GGA-PBEsol predicts that a nanosheet of MoTaSe₄ has a cell length a of 3.353 Å, a lattice constant b of 5.807 Å, an average nearest-neighbor distance of 2.543 Å, a distance between the outermost atomic planes of 3.331 Å, a minimum first-shell coordination distance d_min of Ta of 2.564 Å and a distance from Ta to its farthest first-shell neighbor of 2.568 Å.

GGA-PBEsol predicts that Mg₂AsH in R3̄m (at 10 gigapascals) has a cell length a of 4.584 Å, a lattice constant c of 9.102 Å, a D_calc of 3.745 g cm⁻³, an average nearest-neighbor distance of 2.146 Å and an average distance from the H site to its 2 nearest neighbors of 2.017 Å.

GGA-PBEsol gives ordered Hg₀.₈Zn₀.₂Se in R3m (uniaxial strain ∥ [0001]: +1%) a cell length a of 4.255 Å, a lattice constant c of 53.07 Å, a D_calc of 7.558 g cm⁻³, an average nearest-neighbor distance of 2.597 Å, a minimum first-shell coordination distance d_min of Zn of 2.448 Å and a distance from Zn to its farthest first-shell neighbor of 2.548 Å.

PBE+U predicts that VGdO₃ in P2₁/c has a cell length a of 7.757 Å, a lattice constant b of 5.415 Å, a lattice constant c of 5.696 Å and an angle β between the conventional lattice vectors a and c of 90.10 degrees.